{"formula": "tetragonal PbTiO3", "sg": "P4mm", "case": "+1.2% biaxial strain in the (100) plane", "xc": "GGA-PBE", "lowest optical phonon frequency at Γ (imaginary shown as negative) [cm-1]": 92.31, "average high-frequency dielectric constant": 6.050, "static refractive index n(0) averaged over directions": 2.460, "experiment": "unstrained PbTiO3 (P4mm): electronic permittivity = 6.25; unstrained PbTiO3 (tetragonal, P4mm): refractive index = 2.75 (at 589 nm)"}
{"formula": "LaHfCoAu", "sg": "Amm2, orthorhombic", "xc": "GGA-PBEsol", "density of states within about 0.2 eV of the Fermi energy [states/eV per atom]": 0.800, "average v_F [10⁵ m/s]": 3.449}
{"formula": "HfTi5N6", "sg": "P-1", "xc": "MACE-MPA-0 (machine-learned potential)", "cell volume per atom [Å3/atom]": 10.0}
{"formula": "PtAgIr3", "sg": "R3m", "xc": "PET-OMAD-S (machine-learned potential)", "cell volume per atom [Å3/atom]": 14.7}
{"formula": "Ta3Ag", "sg": "Pm-3m", "xc": "GGA-PBEsol", "density of states within about 0.2 eV of the Fermi energy [states/eV per atom]": 1.157, "average v_F [10⁵ m/s]": 3.788}
{"formula": "plumbous fluoride", "sg": "P4_12_12, tetragonal", "xc": "LDA", "conduction-band effective mass [m_e]": 0.71}
{"formula": "Al3GaS6", "sg": "R3", "case": "+2.25% uniaxial strain along [0001]", "xc": "MACE-MPA-0 (machine-learned potential)", "cell volume per atom [Å3/atom]": 18.1}
{"formula": "rutile zinc(II) fluoride", "sg": "P4_2/mnm, tetragonal", "case": "(001) plane strained biaxially by +2.4%", "xc": "GGA-PBE", "remark": "doubtful", "hole eff. mass (directional harmonic avg.) [m_e]": 1.732}
{"formula": "Ti3Co3Si2Ge", "sg": "P-6", "case": "+2% biaxial strain in the (0001) plane", "xc": "GGA-PBE", "density of states within about 0.2 eV of the Fermi energy [states/eV per atom]": 0.850, "near-E_F spin polarization [%]": 9.50, "largest local magnetic moment (spin contribution) [Bohr magnetons]": 0.399, "energy relative to the unstrained structure [meV per atom]": 6.370, "mean in-plane normal stress in the tension-positive convention [GPa]": 3.425}
{"formula": "MnFeCo6", "sg": "P4/mmm, tetragonal", "xc": "r²SCAN", "remark": "doubtful: it includes the strain energy of another functional's geometry", "enthalpy of formation [eV/atom]": 0.15}
{"formula": "Ti3V3Al2C4", "sg": "P-3m1, trigonal", "xc": "GGA-PBEsol", "enthalpy of formation [eV/atom]": -0.73}
{"formula": "WMo", "sg": "Cmmm, orthorhombic", "case": "(001) plane strained biaxially by -3%", "xc": "LDA", "density of states within about 0.2 eV of the Fermi energy [states/eV per atom]": 0.549, "average v_F [10⁵ m/s]": 8.035}
{"formula": "MgZn7O8", "sg": "R3m, rhombohedral", "case": "-1.5% biaxial (10-10) strain at constant perpendicular cell length", "xc": "LDA", "conduction-band effective mass [m_e]": 0.15}
{"formula": "CaSnZr2O6", "sg": "P4/mmm", "xc": "MACE-MPA-0 (machine-learned potential)", "cell volume per atom [Å3/atom]": 14.5}
{"formula": "RuFe3Si4", "sg": "R3", "case": "+1% biaxial strain in the (0001) plane", "xc": "PET-OMat-S (machine-learned potential)", "lowest optical phonon frequency at Γ (imaginary shown as negative) [cm-1]": 178.4}
{"formula": "SrCaTiSnO6", "sg": "I-4", "case": "-1.5% biaxial strain in the (100) plane", "xc": "LDA", "remark": "doubtful", "conduction-band effective mass [m_e]": 0.67}
{"formula": "NiAs-type magnesium selenide", "sg": "P6_3/mmc, hexagonal", "xc": "GGA-PBEsol", "ρ [g/cm³]": 4.227, "average nearest-neighbor distance ⟨d_NN⟩ [Å]": 2.728, "a-axis length [Å]": 3.829, "c [Å]": 6.390, "minimum nearest-neighbour distance for Mg [Å]": 2.728, "experiment": "MgSe (cubic): density = 4.2 g/cm³"}
{"formula": "Cd2ZnCl6", "sg": "C2/m, monoclinic", "case": "(010) plane strained biaxially by +0.8%", "xc": "PBE+D3(BJ)", "remark": "doubtful", "hole eff. mass (directional harmonic avg.) [m_e]": 2.001}
{"formula": "CdZnTe2", "sg": "P-4m2", "case": "-3% biaxial strain in the (001) plane", "xc": "HSE06@PBE", "computed E_g^dir [eV]": 1.461}
{"formula": "Bi2InSbSe6", "case": "two-dimensional crystal", "xc": "PBEsol+D3(BJ)", "computed band gap E_g [eV]": 0.78}
{"formula": "Ga3InN4", "sg": "Cm, monoclinic", "xc": "GGA-PBE", "lowest optical phonon frequency at Γ (imaginary shown as negative) [cm-1]": 105.0}
{"formula": "Zn2SnGeN4", "sg": "Pc, monoclinic", "case": "[100] axis strained uniaxially by +1%", "xc": "GGA-PBEsol", "cell volume per atom [Å3/atom]": 12.4}
{"formula": "VPtS2Se2", "sg": "P3m1, trigonal", "xc": "PBE+D3(BJ)", "net magnetization [μ_B/atom]": 0.20}
{"formula": "Ti4HfCN4", "sg": "R3m, rhombohedral", "xc": "GGA-PBEsol", "enthalpy of formation [eV/atom]": -1.75}